Simulation summary

At the HSE06 level, RbNa₂SbBr₆ in R3 shows a theoretical least direct gap of 4.00 eV, a theoretical band gap with spin-orbit coupling of 3.65 eV and a theoretical least direct gap with spin-orbit coupling of 3.65 eV.
At the r2SCAN+rVV10 level, Bi4(P2Se6)3 in P-1 shows a theoretical least direct gap of 1.73 eV and a theoretical band gap with spin-orbit coupling of 1.25 eV.
At the HSE06 level, Ca2LuBiO6 in P21/c shows a theoretical least direct gap of 3.87 eV, a theoretical band gap with spin-orbit coupling of 3.75 eV and a theoretical least direct gap with spin-orbit coupling of 3.89 eV.
At the HSE06 level, C₁₀H₁₃ClN₂O₄ in P2₁ shows a theoretical least direct gap of 3.63 eV and a theoretical band gap with spin-orbit coupling of 3.59 eV.